First-principles data

Task: estimate the rVV10 result for a freestanding sheet of SbTeCl in P3m1, trigonal (number of layers: 1).
Answer: energy of cleavage 0.38 J/m²

Q: What does PBEsol give for a neutral Ru antisite on the W site in RuWTa2 in Fm-3m, cubic (supercell of 32 atoms)?
A: The density of states within about 0.4 eV of the Fermi energy is 0.512 states/eV per atom.

Q: What does PBEsol give for a (11-20)-oriented surface of NiCaSi2 in P63/mmc, hexagonal (d_slab = 7.7 Å)?
A: The vacuum work function is 4.01 eV.

Q: What does PBEsol give for W substituting for Sn (6-fold site) in Sn3O4 in P21/c (1 in 12) (remark: doubtful: the moment doesn't fit the electron count, so bands are partly filled on this k-mesh)?
A: The net spin magnetization integrated over the cell is 0.963 μB and the maximum site-projected spin moment is 0.835 μB.

Task: estimate the LDA result for a (0 0 1)-oriented surface of titanium orthosilicate in P-421m, tetragonal (d_slab = 17.1 Å).
Answer: IP 5.41 eV

Q: What does PBEsol give for an Ir substitutional on Co (next to 4 Mn and 8 Ni) in Ni4Co2FeMn in P4/mmm, tetragonal (1/8 substitution)?
A: The unit-cell parameter a is 3.480 angstrom, the unit cell dimension c is 7.134 angstrom, the average bond length at the dopant site (12 nearest neighbors) is 2.523 angstrom and the relative change in volume per atom is 1.390 %.

Task: estimate the PBEsol result for a (1 0 0)-oriented surface of AlGaFe in I4mm, tetragonal (d_slab = 12.1 Å) (remark: doubtful).
Answer: vacuum work function 4.26 eV

Q: What does r2SCAN give for a neutral Ca vacancy (5-fold site) in Ca5Ge3 in I4/mcm (32-atom cell)?
A: The mean outward NN displacement Δr around the defect is 0.123 angstrom and the maximum atomic displacement in the host lattice is 0.553 angstrom.

Task: estimate the r²SCAN+SOC result for a (0 1 0)-oriented surface of AuPd5 in C2/m, monoclinic (d_slab = 16.6 Å).
Answer: calculated bandgap energy 0.00 eV

Q: What does PBEsol give for W7Mo in R-3m?
A: The density of states within about 0.4 eV of the Fermi energy is 0.559 states/eV per atom.

Q: What does HSE06 give for a Be substitutional on Cu in L12 Cu3Au (1/24 substitution) (remark: doubtful)?
A: The density of states within about 0.4 eV of the Fermi energy is 0.239 states/eV per atom.

Q: What does EAM (force field) give for AlCu2Co2 in R-3m, rhombohedral (remark: without LO-TO splitting)?
A: The top zone-centre optical mode is 296 cm⁻¹.

Task: estimate the HSE06 result for Bi2Pb2RbCs in Imm2, orthorhombic.
Answer: unit-cell parameter a 7.099 angstrom, unit-cell parameter b 7.311 angstrom, unit cell dimension c 10.19 angstrom, volumetric mass density 6.598 g cm⁻³, average nearest-neighbor distance 3.432 angstrom and shortest interatomic contact 3.025 angstrom

Task: estimate the HSE06 result for a Pd substitutional on Pt in NiPtIr2La6 in R3, rhombohedral (1/4 substitution) (remark: doubtful: it includes the strain energy of another functional's geometry).
Answer: ΔE_sub 0.72 eV

Task: estimate the optB86b-vdW result for a Ta substitutional on Sn in SnIr in P-3m1, trigonal (1/18 substitution).
Answer: density of states within about 0.4 eV of the Fermi energy 0.417 states/eV per atom

Q: What does PET-OMAD-S (machine-learned potential) give for Ag6ZnGa5 in C2/m?
A: The ΔHf is -0.04 eV per atom.